Calculated properties

Bi2 Sc3 V3 (Amm2, No. 38) was studied in optB88-vdW (remark: doubtful), where its heat of formation equals 0.08 eV per atom.
Within r2SCAN, As2 Ga1 In3 N2 (P3m1, No. 156) (remark: doubtful: it includes the strain energy of another functional's geometry) is found to have a heat of formation of -0.10 eV per atom.
Within PET-OMAD-S+D3(BJ) (machine-learned potential), In5As3Sb2 (C2) is found to have a heat of formation of -0.06 eV per atom.
Within PBE, Ga1 Mn1 Ni2 Sn1 (Pnma, No. 62) is found to have a heat of formation of -0.17 eV per atom.
Within MACE-MPA-0 (machine-learned potential), Hf1 Nb1 O4 (P-4m2, No. 115) is found to have a heat of formation of -3.06 eV per atom.
Nb3 Si3 Ti2 (P63/mcm, No. 193) was studied in r2SCAN+rVV10 (remark: doubtful: it includes the strain energy of another functional's geometry), where its heat of formation equals -0.73 eV per atom.
Au1 I6 In1 K2 (P4/mmm, No. 123) was studied in PET-OMat-S (machine-learned potential), where its heat of formation equals -0.84 eV per atom.
Within r2SCAN+rVV10, Cu3CdGe4O8 (Pm) (remark: doubtful: it includes the strain energy of another functional's geometry) is found to have a heat of formation of -0.83 eV per atom.
Within r2SCAN, K2TaNbO6 (Fm-3m) is found to have a heat of formation of -2.85 eV per atom.
Bi1 O3 Ti1 (R3m, No. 160) was studied in LDA, where its heat of formation equals -2.45 eV per atom.
TaVN2 (P3m1) was studied in r2SCAN, where its heat of formation equals -1.11 eV per atom.
Within PET-OMat-S (machine-learned potential), Cd5 Hg1 S6 (P3m1, No. 156) is found to have a heat of formation of -0.56 eV per atom.
AuGaCl4 (C2/m) was studied in PBE+D3(BJ), where its heat of formation equals -0.69 eV per atom.
Within RPBE, Al2 Ba1 Hf1 O6 (R32, No. 155) (remark: doubtful: it includes the strain energy of another functional's geometry) is found to have a heat of formation of -2.84 eV per atom.
Within PBEsol, S1 Se1 Sn2 (R-3m, No. 166) is found to have a heat of formation of -0.45 eV per atom.
Within PET-OMat-S (machine-learned potential), Cl4 Cs3 Rb1 (Cmmm, No. 65) (Cmmm-type order, 42% pairs of dissimilar atoms) is found to have a heat of formation of -2.06 eV per atom.
Within LDA, Cd3 Pd3 Sb2 (Pm, No. 6) is found to have a heat of formation of -0.24 eV per atom.
Within PBE, Dy4 Ni6 Rh1 Sn6 (Im-3m, No. 229) is found to have a heat of formation of -0.54 eV per atom.
Cs2AuInBr6 (I4/mmm) was studied in optB88-vdW, where its heat of formation equals -1.39 eV per atom.
Hf1 Nb2 Si4 Ta1 (Pmmm, No. 47) was studied in WC (remark: doubtful: it includes the strain energy of another functional's geometry), where its heat of formation equals -0.38 eV per atom.
Within r2SCAN, Ga1 In1 Se1 Te1 (Fmmm, No. 69) (remark: doubtful: it includes the strain energy of another functional's geometry) is found to have a heat of formation of -0.45 eV per atom.
YScGaN3 (Imm2) was studied in SevenNet-0 (machine-learned potential), where its heat of formation equals -1.21 eV per atom.
Within PBE+rVV10L, Hf1 Mo1 N3 Ti1 (Imm2, No. 44) (remark: doubtful: it includes the strain energy of another functional's geometry) is found to have a heat of formation of -1.34 eV per atom.
As1 Ba1 Ca1 La1 O6 (F-43m, No. 216) was studied in PBE, where its heat of formation equals -2.44 eV per atom.
Within MACE-MPA-0 (machine-learned potential), Ba2 O9 Sr1 Ti3 (Cmm2, No. 35) is found to have a heat of formation of -3.25 eV per atom.
Within PET-OMat-S (machine-learned potential), nickel monotelluride (NiTe) (P63/mmc, No. 194) is found to have a heat of formation of -0.13 eV per atom. Measurements on NiTe (NiAs type, P63/mmc) find a formation enthalpy of -37.6 kJ/mol (298 K).
Within r2SCAN+rVV10, Ag2 Cu7 Ni1 Pd2 (Pmm2, No. 25) is found to have a heat of formation of 0.02 eV per atom.
Within PBE, ReMoS2Se2 (P-6m2) (remark: doubtful: it includes the strain energy of another functional's geometry) is found to have a heat of formation of -0.45 eV per atom.
Within PBEsol, Hf4 O10 Sn1 (C2/m, No. 12) is found to have a heat of formation of -3.19 eV per atom.
Within r2SCAN, Al3 B5 Sb8 (Pm, No. 6) (remark: doubtful: it includes the strain energy of another functional's geometry) is found to have a heat of formation of 0.37 eV per atom.
Within PBE+D3(BJ), KAgSnF6 (F-43m) is found to have a heat of formation of -2.26 eV per atom.
YScGe (I4/mmm) was studied in r2SCAN, where its heat of formation equals -0.86 eV per atom.